compound  theory  remark  result
Ni/Si-terminated NiSi(111) with adsorbed Ni(CO)2  rev-vdW-DF2  -  closest Ni(ads)–Si(surf) contact 2.39 Å; shortest Ni-Ni bond length at the adsorbate/surface interface 2.71 Å; largest Ni-C bond length inside the adsorbate 1.81 Å; d(C–O) in the adsorbate 1.15 Å
NiF2 adsorption on Ni-terminated δ-Ni2Si(100), axes ordered b < a < c  rev-vdW-DF2  a pose with a barely broken bond is lower; some starts fell apart, so it may be short-lived  closest Ni(ads)–Si(surf) contact 2.31 Å; shortest Ni-Ni bond length at the adsorbate/surface interface 2.42 Å; closest F(ads)–Ni(surf) contact 1.93 Å; d(Ni–F) in the adsorbate 2.01 Å